Computed values

* RuCo2NiAl4 (P4/mmm), -2.4% biaxial strain in the (100) plane: HSE06 hybrid DFT magnetization M 0.20 Bohr magnetons per atom
* ZrSi4C3Ge2 (Imm2): rev-vdW-DF2 calculated electronic band gap 0.00 eV